| crystal | system | method | remark | mean O 1s binding energy shift in the initial-state approximation, relative to the same atoms without the defect [eV] |
|---|---|---|---|---|
| amorphous In-Ga oxide (In:Ga = 3:1) | 11 non-hydroxyl O atoms (those within 4 Å of the defect) at interstitial H (charge -1; as a hydroxyl; nearest metals In at 2.4 Å, In at 2.6 Å, In at 2.8 Å, In at 2.8 Å and In at 3.5 Å) | r2SCAN meta-GGA | not checked against measurements; a learned potential made the glass; it may ionize in a larger cell; metals trap two of the electrons, and in HSE06 such forms are almost never as stable as charge +1; includes a lasting rearrangement of the glass; without the cell's charged background, about 0.2 eV higher per unit of positive charge | -0.11 |